{"formula": "YCrOTe2", "sg": "C2/m", "xc": "r2SCAN", "rms displacement at 298 K (O, a) [Å]": 0.080, "rms displacement at 298 K (O, b) [Å]": 0.085, "rms displacement at 298 K (O, c) [Å]": 0.096, "rms displacement at 298 K (Te, a) [Å]": 0.087, "rms displacement at 298 K (Te, b) [Å]": 0.089, "rms displacement at 298 K (Te, c) [Å]": 0.096}
{"formula": "Ca2OsO6", "sg": "P42/mnm", "xc": "r2SCAN", "rms displacement at 298 K (Ca, c) [Å]": 0.077, "rms displacement at 298 K (Ca, perpendicular to c) [Å]": 0.103, "rms displacement at 298 K (Os, c) [Å]": 0.062, "rms displacement at 298 K (Os, perpendicular to c) [Å]": 0.070, "rms displacement at 298 K (O, c) [Å]": 0.098, "rms displacement at 298 K (O, perpendicular to c) [Å]": 0.110}
{"formula": "FeScF6", "sg": "R-3", "xc": "r2SCAN+U", "rms displacement at 298 K (Fe, c) [Å]": 0.076, "rms displacement at 298 K (Fe, perpendicular to c) [Å]": 0.079, "rms displacement at 298 K (Sc, c) [Å]": 0.077, "rms displacement at 298 K (Sc, perpendicular to c) [Å]": 0.080, "rms displacement at 298 K (F, c) [Å]": 0.124, "rms displacement at 298 K (F, perpendicular to c) [Å]": 0.119}
{"formula": "Na2FeF5", "sg": "C2/c", "xc": "r2SCAN+U", "rms displacement at 298 K (F, a) [Å]": 0.141, "rms displacement at 298 K (F, b) [Å]": 0.132, "rms displacement at 298 K (F, c) [Å]": 0.142}
{"formula": "CrSbSe4", "sg": "C2/m", "xc": "r2SCAN+rVV10", "rms displacement at 298 K (Cr, a) [Å]": 0.105, "rms displacement at 298 K (Cr, b) [Å]": 0.084, "rms displacement at 298 K (Cr, c) [Å]": 0.080, "rms displacement at 298 K (Sb, a) [Å]": 0.116, "rms displacement at 298 K (Sb, b) [Å]": 0.084, "rms displacement at 298 K (Sb, c) [Å]": 0.084}
{"formula": "potassium dibromotetranitroplatinate(IV)", "sg": "P2_1/c", "xc": "r2SCAN", "rms displacement at 298 K (K, a) [Å]": 0.144, "rms displacement at 298 K (K, b) [Å]": 0.166, "rms displacement at 298 K (K, c) [Å]": 0.155, "rms displacement at 298 K (Pt, a) [Å]": 0.108, "rms displacement at 298 K (Pt, b) [Å]": 0.112, "rms displacement at 298 K (Pt, c) [Å]": 0.109}
{"formula": "Sr3CaPtO6", "sg": "R-3c", "xc": "r2SCAN", "rms displacement at 298 K (Sr, c) [Å]": 0.076, "rms displacement at 298 K (Sr, perpendicular to c) [Å]": 0.075, "rms displacement at 298 K (Ca, c) [Å]": 0.063, "rms displacement at 298 K (Ca, perpendicular to c) [Å]": 0.077, "rms displacement at 298 K (Pt, c) [Å]": 0.052, "rms displacement at 298 K (Pt, perpendicular to c) [Å]": 0.055}
{"formula": "La3FeO7", "sg": "Cmcm", "xc": "r2SCAN+U", "rms displacement at 298 K (O, a) [Å]": 0.099, "rms displacement at 298 K (O, b) [Å]": 0.108, "rms displacement at 298 K (O, c) [Å]": 0.089}
{"formula": "Mg2MnO4", "sg": "Cmmm", "xc": "r2SCAN+U", "rms displacement at 298 K (O, a) [Å]": 0.067, "rms displacement at 298 K (O, b) [Å]": 0.065, "rms displacement at 298 K (O, c) [Å]": 0.063}
{"formula": "InPO4·H2O", "sg": "P-1", "xc": "r2SCAN", "rms displacement at 298 K (P, a) [Å]": 0.072, "rms displacement at 298 K (P, b) [Å]": 0.068, "rms displacement at 298 K (P, c) [Å]": 0.069, "rms displacement at 298 K (O, a) [Å]": 0.094, "rms displacement at 298 K (O, b) [Å]": 0.092, "rms displacement at 298 K (O, c) [Å]": 0.116}
{"formula": "InGeIrO6", "sg": "P-31c", "xc": "r2SCAN", "rms displacement at 298 K (O, c) [Å]": 0.075, "rms displacement at 298 K (O, perpendicular to c) [Å]": 0.070}
{"formula": "mcbirneyite (copper(II) orthovanadate)", "xc": "r2SCAN", "rms displacement at 298 K (Cu, a) [Å]": 0.104, "rms displacement at 298 K (Cu, b) [Å]": 0.136, "rms displacement at 298 K (Cu, c) [Å]": 0.086, "rms displacement at 298 K (V, a) [Å]": 0.079, "rms displacement at 298 K (V, b) [Å]": 0.104, "rms displacement at 298 K (V, c) [Å]": 0.078}
{"formula": "Pr2ThS5", "sg": "Pnma", "xc": "r2SCAN", "rms displacement at 298 K (Pr, a) [Å]": 0.087, "rms displacement at 298 K (Pr, b) [Å]": 0.084, "rms displacement at 298 K (Pr, c) [Å]": 0.084, "rms displacement at 298 K (Th, a) [Å]": 0.081, "rms displacement at 298 K (Th, b) [Å]": 0.069, "rms displacement at 298 K (Th, c) [Å]": 0.076}
{"formula": "Sr3CuPtO6", "sg": "C2/c", "xc": "r2SCAN", "rms displacement at 298 K (Sr, a) [Å]": 0.078, "rms displacement at 298 K (Sr, b) [Å]": 0.080, "rms displacement at 298 K (Sr, c) [Å]": 0.074, "rms displacement at 298 K (Cu, a) [Å]": 0.070, "rms displacement at 298 K (Cu, b) [Å]": 0.091, "rms displacement at 298 K (Cu, c) [Å]": 0.069}
{"formula": "SrCuCrS3", "sg": "Cmcm", "xc": "r2SCAN", "rms displacement at 298 K (Cr, a) [Å]": 0.076, "rms displacement at 298 K (Cr, b) [Å]": 0.083, "rms displacement at 298 K (Cr, c) [Å]": 0.080, "rms displacement at 298 K (S, a) [Å]": 0.085, "rms displacement at 298 K (S, b) [Å]": 0.085, "rms displacement at 298 K (S, c) [Å]": 0.085}
{"formula": "Tl4ThTe4", "sg": "C2/m", "xc": "r2SCAN+rVV10", "rms displacement at 298 K (Tl, a) [Å]": 0.177, "rms displacement at 298 K (Tl, b) [Å]": 0.186, "rms displacement at 298 K (Tl, c) [Å]": 0.178, "rms displacement at 298 K (Th, a) [Å]": 0.130, "rms displacement at 298 K (Th, b) [Å]": 0.096, "rms displacement at 298 K (Th, c) [Å]": 0.129}
{"formula": "monopotassium phosphoramidate", "sg": "P2_1/c", "xc": "r2SCAN", "rms displacement at 298 K (O, a) [Å]": 0.124, "rms displacement at 298 K (O, b) [Å]": 0.142, "rms displacement at 298 K (O, c) [Å]": 0.130, "rms displacement at 298 K (N, a) [Å]": 0.118, "rms displacement at 298 K (N, b) [Å]": 0.118, "rms displacement at 298 K (N, c) [Å]": 0.120}
{"formula": "CaVF4", "sg": "C2/c", "xc": "r2SCAN+U", "rms displacement at 298 K (F, a) [Å]": 0.102, "rms displacement at 298 K (F, b) [Å]": 0.107, "rms displacement at 298 K (F, c) [Å]": 0.103}
{"formula": "SrEr2S4", "sg": "Pnma", "xc": "r2SCAN", "rms displacement at 298 K (S, a) [Å]": 0.094, "rms displacement at 298 K (S, b) [Å]": 0.083, "rms displacement at 298 K (S, c) [Å]": 0.090}
{"formula": "Ba3AgBiO6", "sg": "R-3c", "xc": "r2SCAN", "rms displacement at 298 K (Ag, c) [Å]": 0.082, "rms displacement at 298 K (Ag, perpendicular to c) [Å]": 0.190, "rms displacement at 298 K (Ba, c) [Å]": 0.091, "rms displacement at 298 K (Ba, perpendicular to c) [Å]": 0.090, "rms displacement at 298 K (Bi, c) [Å]": 0.068, "rms displacement at 298 K (Bi, perpendicular to c) [Å]": 0.071}
{"formula": "PdCrSnO6", "sg": "P4_2nm", "xc": "r2SCAN", "rms displacement at 298 K (O, c) [Å]": 0.062, "rms displacement at 298 K (O, perpendicular to c) [Å]": 0.079}
{"formula": "RhIn3", "sg": "P4_2/mnm", "xc": "r2SCAN", "rms displacement at 298 K (Rh, c) [Å]": 0.081, "rms displacement at 298 K (Rh, perpendicular to c) [Å]": 0.072, "rms displacement at 298 K (In, c) [Å]": 0.143, "rms displacement at 298 K (In, perpendicular to c) [Å]": 0.127}
{"formula": "Rb2NaAl3F12", "sg": "P2_1/m", "xc": "r2SCAN", "rms displacement at 298 K (Rb, a) [Å]": 0.144, "rms displacement at 298 K (Rb, b) [Å]": 0.168, "rms displacement at 298 K (Rb, c) [Å]": 0.132, "rms displacement at 298 K (Na, a) [Å]": 0.106, "rms displacement at 298 K (Na, b) [Å]": 0.114, "rms displacement at 298 K (Na, c) [Å]": 0.116}
{"formula": "CaAl2Se4", "sg": "Cccm", "xc": "r2SCAN+rVV10", "rms displacement at 298 K (Se, a) [Å]": 0.095, "rms displacement at 298 K (Se, b) [Å]": 0.109, "rms displacement at 298 K (Se, c) [Å]": 0.109}